* In5P4As (space group Cm, no. 8): PET-OMAD-S (machine-learned potential) Debye temperature (elastic) 277.8 K
* tetragonal BaTiO3 (space group P4mm, no. 99), -1% uniaxial deformation along [100]: HSE06 calculated bandgap energy 3.33 eV; vs experimental value: unstrained BaTiO3 (tetragonal, P4mm): band gap 3.26 eV (298 K)